First-principles data

Formula & Symmetry & Case & Theory & Theoretical bandgap [eV] \\
\hline
Ta₂Mn₃Al & P4/mmm & (110) plane strained biaxially by -3.6%, remaining dimensions unchanged & optB86b-vdW & 0.00 \\
MgRh₄CoGa₂ & P4/mmm & - & DFT (LDA) & 0.00 \\
Li6Cu2In & Immm & on the lattice of Cu2Au6In & hybrid DFT (HSE06) & 0.00 \\
Ag₃TeO₃F₃ & R3 & in the unit cell of Ag₃SeO₃F₃ & hybrid DFT (HSE06) & 1.38 \\
V6Ni3Pt & Amm2 & at 4 GPa & DFT (r2SCAN) & 0.00 \\
CaSeF6 & C2/m & - & WC & 4.59 \\
B₄P₃As & I4̄2m & -3% strain along [001], no Poisson relaxation & DD-RSH-CAM & 1.40 \\
C₆H₆IP & P2₁/m & - & HSE06+D3 & 3.64 \\
AuAlSiO₄ & I4̄ & - & hybrid DFT (HSE06) & 2.15 \\
La₆TiNbBi₁₀ & P3̄1m & under biaxial strain of +1% in the (0001) plane & WC & 0.00 \\
Ca₃Au₂Zn₂Sb₄ & P3̄m1 & under biaxial strain of -2.4% in the (0001) plane & DFT (r2SCAN) & 0.00 \\
V₅Co & Cmmm & - & hybrid DFT (HSE06) & 0.00 \\
Cu₆TaVTe₈ & P4̄m2 & under biaxial strain of +1% in the (110) plane & DFT (r2SCAN) & 0.82 \\
Ir₇Sb & Fm3̄m & in the unit cell of Pt₇Sb & rSCAN & 0.00 \\
LuZnF₅ & C2/c & - & DFT (r2SCAN) & 5.57 \\
ordered LaAs₀.₅Sb₀.₃₇₅P₀.₁₂₅ & I4/mmm & +1.5% [001] uniaxial strain & SOGGA & 0.00 \\